Computed values

Calculations on a C atom (bonded to 3 H and C; C-C 1.53 Å) of intact adsorbed ZnEt2 on bare β-Si3N4(10-10) (coverage 0.76 per nm²) with PBEsol ΔSCF on r2SCAN+rVV10 geometries (remark: not checked against measurements; at best metastable, as a reacted form is lower) yield a core-level C 1s binding-energy shift relative to C bonded to 3 H and C in gaseous ZnEt2 of -1.24 eV.
Calculations on the reaction Ga-O + CH3OH → Ga-OCH3 + H-O of one molecule with one Ga-O bond in amorphous InGaZnO4 network (single 1.84 Å bond picked for low TS energy, attacked Ga 4-fold coordinated by O, leaving O 3-fold coordinated by Ga with its other bonds at 114° and 152° to this one) with r2SCAN on r2SCAN+rVV10 geometries (remark: not checked against measurements; a learned potential made the glass; the search is unsure in glasses with a metal) yield an energy of the pre-reaction complex relative to the gas-phase molecule and the bare glass of 0.92 eV.
With r2SCAN, we obtain for an O atom (bonded to 4 In; 2.46 Å from the defect) at interstitial H (charge -1; as H on metal; nearest metals In at 1.9 Å, In at 2.0 Å, In at 2.9 Å, In at 3.3 Å and In at 3.4 Å) in amorphous In2O3 (remark: not checked against measurements; a learned potential made the glass; the structure isn't a minimum in HSE06; usually not the lowest form at this charge; without the cell's charged background, about 0.2 eV higher per unit of positive charge; with the core hole its sign may differ) an O 1s binding energy shift in the initial-state approximation, relative to the O mean in the pristine film of 0.08 eV and an O 1s binding energy shift without final-state effects, relative to the same atom in the absence of the defect of -0.41 eV.
Calculations on gaseous CuF(hfac) (name: fluoro(hexafluoroacetylacetonato)copper) with PBE0-D3(BJ)//ωB97X-D3(BJ) (remark: not checked against measurements) yield an ionisation energy (vertical) of 10.48 eV and an EA_ad of 2.94 eV.